Computed values

PBEsol run on alpha-cristobalite SiO2 (101) surface carrying 4.9 × 10¹⁴ single silanols/cm², band of the antisymmetric Hf-O stretch of OH bonded to Hf (one mode per cell) at the reacting site before the step Hf-O-H* + SiH3(NiPr2) → Hf-O-SiH3* + HNiPr2 (earlier: HfCl4 binds at O-H and loses Cl as HCl, then H2O replaces the grafted group's Cl with OH, releasing HCl (three times)), computational cell 1.6 nm² in area finished: average length of the stretching bonds = 2.038 Å
a mean-field microkinetic model on r²SCAN+rVV10//rev-vdW-DF2 (worse than guessing on published processes) run on thermal ALD Ru (surface: Ru(10-15), pulse order: RuCp2, O2, H2), doses: 10 Pa for 2 s then 100 Pa for 10 s then 100 Pa for 10 s, with 5 s purges (remark: this model missed its lab check; every site acts as a step edge in the model; the precursor already loosens a ligand as it lands; the model has no sink for the precursor's carbon, so any that stays limits growth) finished: onset temperature of the ALD window in a scan from 50 to 400 °C = 200 °C
PBEsol run on (112)[1-10] STGB in rutile SnO2 (remark: from thin grains and few k-points, so it can be tenths of an eV off) finished: calculated bandgap = 0.54 eV
r²SCAN + a Boltzmann size-effect model run on ZrNi2Si2 (I4/mmm, tetragonal), (001) single crystal, in-plane transport perpendicular to [100], fully diffuse surface scattering (p = 0) (remark: not checked against measurements; its bulk resistivity comes from a calculation that missed its lab check) finished: electrical resistivity as a 5 nm thin film at 295 K = 28.2 μΩ cm, electrical resistivity as a 10 nm thin film at 295 K = 22.6 μΩ cm, electrical resistivity as a 20 nm thin film at 295 K = 19.2 μΩ cm
HSE06+D3(BJ) run on two-Hf-backed O dangling-bond trap near the amorphous HfO2/single-layer MoS2 interface, depth in a-HfO2 = 1.2 Å, relative to interface 1 (remark: one site in one model; the glass itself may hold the carrier; this method missed its lab check; includes rebonding) finished: 1D configuration coordinate offset ΔQ, charge states +1/-1 = 15.8 amu^½ Å
r2SCAN run on amorphous InGaZnO_x (In/Ga/Zn molar ratio 2/1/1), In atom (neighbours O at 2.05, 2.06, 2.07, 2.12 and 2.48 Å; nearest metal Ga at 3.09 Å; 2.77 Å from the defect) at interstitial H (charge 0; as H on metal; nearest metals Zn at 1.7 Å, In at 2.1 Å, Zn at 2.6 Å, In at 2.8 Å and In at 3.0 Å) (remark: a learned potential made the glass; the structure isn't a minimum in HSE06; this form is never the stable one in HSE06) finished: atomic s spin population ρs in the PAW sphere = -0.001 electrons, atomic p spin population (PAW sphere) = -0.002 electrons, d component of the site-projected spin magnetisation (PAW sphere) = -0.001 electrons
scalar-relativistic Hartree-Fock run on an isolated pair of neutral Pb and Bi atoms, lowest electronic state found, relative to the separate atoms (remark: not checked against measurements) finished: interaction potential at an internuclear distance of 1 Å = 464.3 eV, interaction potential at an internuclear distance of 1.1 Å = 298.2 eV
r²SCAN+rVV10 run on dimerized (100) surface of Si0.5Ge0.5 with (2×1) periodicity and one hydrogen atom adsorbed on each dimer atom, surface Si atom (bonded to Si and 2 Ge, and to O of the adsorbate; 0.1 Å below the adsorbate-free surface's top heavy atom) beside reacted acetic acid (turned into C2H5O2 (with H from the slab, on Si)), 0.82 nm⁻² coverage (remark: one random arrangement of the alloy; other products may be lower) finished: Si-Si bond distance = 2.37 Å, d_min(Si–Ge) = 2.39 Å, maximum Si–Ge bond length = 2.44 Å, Si(surface)-O(adsorbate) bond distance = 1.66 Å
r²SCAN molecular dynamics run on surface obtained by adding 0.8 HF units per nm² to clean Si(100) with p(2×2) dimer buckling, recoil ejection of SiF from the surface, 8.317 eV center-of-mass recoil of SiF along the outward normal, with its Si atom 1.49 Å below the highest atom and 3 Si-Si bonds to the substrate, cell area 1.18 nm², T = 0 K, one trajectory finished: change in SiF height from 0 to 8.8 fs = 0.50 Å, change in SiF height from 0 to 19.3 fs = 1.04 Å, change in SiF height from 0 to 31.3 fs = 1.54 Å, change in SiF height from 0 to 44.8 fs = 2.01 Å, change in SiF height from 0 to 61.3 fs = 2.52 Å, change in SiF height from 0 to 80.8 fs = 3.03 Å
scalar-relativistic r²SCAN run on free pair of neutral phosphorus and tungsten atoms, lowest potential curve found, separated-atom asymptote set to zero (remark: not checked against measurements) finished: interaction potential at an internuclear distance of 0.6 Å = 848.2 eV, interaction potential at an internuclear distance of 0.7 Å = 499.9 eV, interaction potential at an internuclear distance of 0.8 Å = 308.7 eV
ωB97M-V//ωB97X-D3(BJ) run on gas-phase dissociation AlMe(SH)⁺ → AlMe⁺ + SH (remark: not checked against measurements) finished: energy change on dissociation at 0 K = 3.62 eV
r²SCAN+rVV10 run on Ta-substituted TiO2 (rutile phase, 4 Ta replacing Ti, 1 Ti vacancy, 12 f.u. cell), most stable configuration found, fully relaxed, Pm symmetry, ideal rutile axes, a ≤ b (remark: this method missed its lab check; the rutile cell can't hold a distortion that may lower it; functionals disagree on whether it's polar; undoped rutile TiO2 comes out much too soft) finished: frequency of the a-polarised soft phonon = 26 cm^-1, frequency of the b-polarised soft phonon = 26 cm^-1, soft-mode wavenumber along c = 46 cm^-1, ratio of the soft-mode dielectric strength to the ionic permittivity along a = 0.66, relative weight of the soft mode in the phonon part of the permittivity (E ∥ b) = 0.61, soft-mode fraction of the ionic dielectric constant along c = 0.85
LDA run on HfO2:La,Ta (6.25 and 6.25 cat%, respectively) in the monoclinic P21/c phase, polar-phase (001) in-plane lattice, ε∥ = -2%, this phase in its lowest-energy epitaxial orientation, single quasirandom Hf28La2Ta2O64 supercell (remark: not checked against measurements) finished: calculated E_gap (counting any defect levels) = 3.51 eV
ωB97M-V//ωB97X-D3(BJ) run on gas-phase ion-pair formation e⁻ + BMe2(NMe3) → BMe2⁻ + NMe3⁺ + e⁻ (remark: not checked against measurements) finished: thermochemical onset at 0 K = 8.67 eV
r²SCAN with HSE06 band edges run on corundum-type gallium(III) oxide, Ag_Ga finished: 0–0 transition energy for hole capture starting from charge state -1 = 2.78 eV, reorganization energy for hole capture by the q = -1 defect = 0.92 eV, mean phonon energy ħω for hole capture at q = -1 = 56 meV, lower bound on the HR factor for hole capture at charge -1 = 16.4, classical NMP hole-capture barrier (initial charge state -1) = 0.94 eV, luminescence band width at 300 K for capture of a hole by the defect with charge -1 = 0.60 eV
ωB97M-V without VV10//ωB97X-D3(BJ) run on gaseous Ga(allyl)2, name: bis(allyl)gallium finished: permanent dipole moment (PDM) = 0.10 D